Calculated properties

- reaction Al(acac)* → Al* + acac* on Al-terminated θ-CuAl2(001) precovered with 10.9 O per nm², 1.46 nm² cell, acac: acetylacetonate: r2SCAN+rVV10//rev-vdW-DF2 (remark: this method puts whole depositions too far uphill; the surface itself rearranges; the layer rearranges into a lower form than its reference; the layer has a lower arrangement that the search missed; may include a further rebuilding of the surface) ΔE of reaction with adsorbates at infinite separation -0.50 eV
- second transition state in the aqueous cleavage of the Si-Si bond of Si(OH)3-SiH3 (a cluster model of silicon) by water (helped by ethylenediamine), 3 further explicit waters, etchant at 1 mol/L, associative path; at this point: Si-Si breaks: B3LYP-D4/C-PCM Si–Si distance to the leaving group 2.936 Å, abs(ν_imag) 181 cm-1
- water-induced Si–O bond rupture facilitated by aqueous NH3 in the organosilicate low-k model compound Si(CH3)3-OSiH3, 3 extra explicit H2O, [etchant] = 1 M, direct route, no adduct: ωB97M-V/C-PCM//B3LYP-D4 (remark: this method missed its lab check) ΔG_RC relative to isolated reactants (T = 25 °C) 35.5 kJ mol⁻¹, Gibbs energy of the transition state relative to the separated reactants (Si-O forms, Si-O breaks and H transfer, 25 °C) 102.6 kJ/mol, product-complex free energy at 25 °C, referenced to the free reactants 43.6 kJ mol⁻¹
- second transition state in the aqueous oxidation of the Ge-Si bond of Ge(OH)3-SiH3 (a cluster model of SiGe) by peracetic acid, 3 further explicit waters, etchant at 1 mol/L, multistep oxidation; at this point: H transfer: ωB97M-V/SMD//B3LYP-D4 WBI of the Ge–Si bond to the leaving group 0.82, q_IAO(central Ge) 1.24 e, IAO charge q(Si) of the leaving atom 0.61 e
- amorphous mixed oxide of indium, gallium and zinc in the atomic proportions 5:1:3, Zn atom (bonded to 5 O; to 4 O without the defect; 3.96 Å from the defect) at interstitial H (charge -1; as H on metal; nearest metals In at 2.0 Å, In at 2.1 Å, In at 2.3 Å, Zn at 2.8 Å and Ga at 3.4 Å): LAK on r2SCAN geometries (remark: such values missed their lab check; a learned potential made the glass; usually not the lowest form at this charge) C_Q (e²qQ/h) of ⁶⁷Zn -11.1 MHz
- gas-phase dissociative electron attachment e⁻ + HfMe(NMe2)2 → HfMe(NMe2) + NMe2⁻: r2SCAN-D4//ωB97X-D3(BJ) (remark: not checked against measurements; the spin-orbit correction may lower a closed shell slightly too much) 0 K thermochemical threshold energy 3.53 eV
- an isolated pair of neutral I and Hf atoms, lowest electronic state found, relative to the separate atoms: scalar-relativistic ωB97M-V (remark: not checked against measurements) E_int at R = 0.4 Å 8293.0 eV, E_int at R = 0.45 Å 5711.9 eV, E_int at R = 0.5 Å 4064.1 eV, E_int at R = 0.6 Å 2211.3 eV, E_int at R = 0.7 Å 1263.4 eV, E_int at R = 0.8 Å 747.0 eV
- amorphous mixed oxide of indium, gallium and zinc in the atomic proportions 4:2:3, O atom (bonded to 2 In and 1 Ga; 2.78 Å from the defect) at an O vacancy holding one H (charge -1; as H on metal; the missing O was bonded to 3 In; nearest metals In at 1.7 Å, In at 2.1 Å, In at 2.3 Å, Ga at 3.0 Å and Zn at 3.1 Å): DFT (r2SCAN) (remark: such values missed their lab check; a learned potential made the glass; it may ionize in a larger cell; metals trap two of the electrons, and in HSE06 such forms are almost never as stable as charge +1) nuclear quadrupole coupling constant C_Q of ¹⁷O 4.78 MHz, EFG asymmetry parameter η 0.54
- cyclo[C(O)CCHCHCHCHCHCH]* + O* → cyclo[C(O)CCCHCHCHCHCH]* + OH* on Cu(111): r2SCAN+rVV10//rev-vdW-DF2 (remark: not checked against measurements) ΔE of reaction with adsorbates at infinite separation 0.10 eV
- amorphous InGaZnO4 (cooled at 270 K/ps), In atom (bonded to 5 O; 3.98 Å from the defect) at interstitial H (charge -1; as a hydroxyl; nearest metals Zn at 2.5 Å, In at 2.5 Å, In at 2.7 Å, Zn at 2.7 Å and Zn at 2.8 Å): DFT (r2SCAN) (remark: not checked against measurements; a learned potential made the glass; the structure isn't a minimum in HSE06; it may ionize in a larger cell; metals trap two of the electrons, and in HSE06 such forms are almost never as stable as charge +1; includes a lasting rearrangement of the glass; without the cell's charged background, about 0.2 eV higher per unit of positive charge; with the core hole its sign may differ) In 1s BE shift (initial state only) vs. mean In BE of the defect-free film -0.22 eV, initial-state In 1s core-level binding energy shift relative to the same atom in the defect-free structure -0.30 eV
- pair of neutral Al and P atoms in vacuum, state: lowest found, energy reference: free atoms: scalar-relativistic r2SCAN (remark: not checked against measurements) E_int at R = 0.125 Å 9978.1 eV, E_int at R = 0.15 Å 7340.6 eV, E_int at R = 0.2 Å 4299.1 eV, E_int at R = 0.25 Å 2701.9 eV, E_int at R = 0.3 Å 1805.7 eV, E_int at R = 0.35 Å 1277.0 eV
- bare (100) face of TiN, Mo atom (in Cl4Mo; bonded to 4 Cl, and to N of the surface) of the adsorbed product of the step MoCl5 → MoCl4* + Cl*, θ = 0.86 nm⁻²: RPBE ΔSCF on r2SCAN+rVV10 geometries (remark: its lab check passed, but had no case like this; its calibration, in a metal, may not carry over; the product may have lower forms; about the mean of a spin-split line; less sure for a transition metal in a compound) Mo 3d5/2 XPS peak position on a Fermi-referenced binding-energy scale calibrated with one measured line 228.17 eV
- amorphous In-Ga-Zn oxide (In:Ga:Zn = 1:2:1), O atom (bonded to 1 In, 1 Ga and 1 Zn; 2.97 Å from the defect) at interstitial H (charge -1; as H on metal; nearest metals Zn at 1.8 Å, In at 1.9 Å, Zn at 2.8 Å, Ga at 3.0 Å and Zn at 3.2 Å): HSE06 on r2SCAN geometries (remark: such values missed their lab check; a learned potential made the glass; usually not the lowest form at this charge; includes a lasting rearrangement of the glass) nuclear quadrupole coupling constant C_Q of ¹⁷O 6.23 MHz
- amorphous SiO2 with 4.1 OH per 100 Å² of surface, reaction O-H* + MoCl5 → O-MoCl4* + HCl at a full inhibitor layer of butanoic acid (bound by nPrCOOH + OH* → C4H7O2* + H2O; 3.4 per nm²), cell footprint 1.45 nm²: r2SCAN+rVV10 (remark: an unconfirmed saddle; one patch of a glass that a learned potential made; the slab has a lower form) QTAIM charge of the reacting O atom at the transition state -1.39 e, QTAIM charge of the reacting H atom at the transition state 0.52 e, QTAIM charge of the reacting Mo atom at the transition state 2.15 e, QTAIM charge of the reacting Cl atom at the transition state -0.48 e
- B-doped wurtzite GaN with B on 4.17% of cation sites, (0001) monodomain film, in-plane biaxial strain +3%, a single quasi-random Ga46B2N48 configuration: DFT (PBEsol) (remark: the same calculation in r2SCAN+rVV10 missed its lab check) piezoelectric charge constant d33,f of a clamped film, perpendicular to the film plane 3.26 pm/V
- the reaction CH2CH* → CH2* + CH* on Si-terminated NiSi2(111): r2SCAN+rVV10//rev-vdW-DF2 (remark: not checked against measurements) ΔE of reaction with adsorbates at infinite separation 1.17 eV
- otherwise clean Si(001)-2×1, strained by −3.0% in its plane, reaction PH2* → PH* + H* (decomposition of an adsorbed fragment; the group's H moves to a surface Si atom that is two bonds from its site, and its P atom bonds to a surface Si atom that is two bonds from its site) at the two atoms of one dimer (Si-PH2 and Si-H), 2.22 nm² cell: rev-vdW-DF2//r2SCAN+rVV10 (remark: not checked against measurements; a bare dimer is flat rather than buckled in some state) energy change of the reaction -0.12 eV, ΔE to the best-site product found -0.63 eV
- wurtzite GaN (P63mc), Ga(i) defect, charge +2, spin 1/2, about C3v symmetry, nucleus: N with 4 Ga at 1.94 to 1.95 Å, 4.91 Å from the atom with the most spin, mean of 3 alike: hybrid DFT (HSE06) smallest-magnitude principal value of the ¹⁴N hyperfine tensor 3.50 MHz, intermediate-magnitude principal value of the ¹⁴N hyperfine tensor 3.50 MHz, ¹⁴N HFC tensor principal value of greatest magnitude 4.73 MHz, part of the ¹⁴N hyperfine constant a_iso due to core-electron spin polarization -0.33 MHz
- amorphous mixed oxide of indium, gallium and zinc in the atomic proportions 10:1:1, In atom (bonded to 6 O at 2.02 to 2.49 Å), quenched, defect-free, sample ID 1: r2SCAN with semicore states (remark: such values missed their lab check, which had only other elements; a learned potential made the glass) ¹¹⁵In nuclear quadrupole coupling constant (C_Q) -358 MHz
- HfF4 in the amorphous phase, reaction Hf* + F* + HNMe2(g) → Hf(NMe2)* + HF(g) at a top Hf atom (originally bonded to 6 F), simulation cell with a 1.39 nm² cross-section parallel to the surface: ωB97M-V//r2SCAN+rVV10 (remark: not checked against measurements; one site of one small amorphous model) ΔE_uptake of the ligand 0.77 eV
- reaction Mo((CH3)3CN)2(N(CH3)2)2* → Mo((CH3)3CN)(N(CH3)2)2* + (CH3)3CN* on Mo(110) precovered with 9.1 NH per nm², 1.75 nm² of surface per periodic cell: RPBE//rev-vdW-DF2 (remark: the layer rearranges into a higher form than its reference, and a lower one may exist; it binds differently on the clean surface) change in transition-state energy from the clean surface, with both energies relative to the gas 5.67 eV
- wurtzite AlN with Zn on 4.17% of the cation sites and Ge on 4.17% of the cation sites, stress-free, one quasi-random Al44Zn2Ge2N48 cell: hybrid DFT (HSE06) clamped static relative permittivity perpendicular to the c axis 7.90, static dielectric constant along c at fixed strain 9.29
- clean (110) surface of tungsten, reaction [C2H5O]* + Mo(NtBu)2(NMe2)2 → NMe2* + [C2H5O]Mo(NtBu)2(NMe2) (Mo(NtBu)2(NMe2)2 = bis(tert-butylimido)bis(dimethylamido)molybdenum) at a full inhibitor layer of ethanol (bound by EtOH → C2H5O* + ½ H2; 6.7 per nm²), less one molecule per cell,, cell footprint 1.48 nm²: rev-vdW-DF2//r2SCAN+rVV10 (remark: not checked against measurements; a higher saddle may lie on the way; an inhibitor lifts off the surface, over an unknown barrier; an unconfirmed saddle; the reference layer relaxed to a lower form) TS energy relative to separated reactants 2.68 eV, activation energy E_a referenced to the adsorbed state 3.38 eV
- complexation of aqueous [VOF2(OH)(H2O)2] by HF to form [VOF3(H2O)2] with loss of H2O: ωB97M-V/SMD//B3LYP-D4 with no outer waters (remark: not checked against measurements, and ωB97M-V/SMD's mean absolute error on binding constants is 8.1 log units) decadic logarithm of K_eq at 25 °C 4.2, standard free energy of reaction (ΔG°_r, 25 °C) -23.9 kJ mol⁻¹